First-principles data

DFT-r2SCAN gives the (011) surface plane of InOF (indium oxyfluoride) (Fddd, no. 70) an ionization potential of 7.3 eV.